DFT results

1. Rb<sub>4</sub>V<sub>2</sub>O<sub>7</sub> in C2/m: r2SCAN+U shear modulus G 17 GPa, tensile modulus 43 GPa
2. AlZr3N2 in P63/mmc: isotropic Eliashberg theory in r2SCAN isotropic Eliashberg T<sub>c</sub> 1.4 K
3. Ag<sub>5</sub>SbS<sub>4</sub> in Cc: r2SCAN+rVV10 density ρ 6.37 g/cm³, decomposition energy (negative if stable) 5 meV per atom, cohesive energy 3.27 eV atom⁻¹ [measured: Ag5SbS4 (stephanite, Cmc21): density 6.2 g/cm³ (specific gravity of mineral)]
4. BiScO3 in C2/c, temperature: 300, mass of: Bi, mass: 138.9: Boltzmann equation in r2SCAN, with Bi's mass set to 138.9 directionally averaged κ<sub>L</sub> at 300 K from the r2SCAN phonon BTE with one element's mass altered 2.56 W m⁻¹ K⁻¹, lattice thermal conductivity along the most conductive direction at 300 K (BTE, r2SCAN, atomic mass of one element changed) 2.92 W m⁻¹ K⁻¹, smallest principal component of the lattice thermal conductivity tensor at 300 K from the Boltzmann transport equation with r²SCAN and a modified mass for one element 2.35 W m⁻¹ K⁻¹, r2SCAN-BTE phonon thermal conductivity anisotropy factor (highest/lowest direction) at 300 K after changing the atomic mass of one element 1.24, isotopically pure average lattice thermal conductivity at 300 K (r2SCAN, BTE, one element's mass changed) 2.56 W m⁻¹ K⁻¹, mean fractional linewidth ⟨Γ/ω⟩ at T = 300 K from the phonon BTE (r2SCAN, one element assigned a different mass) 2.97 %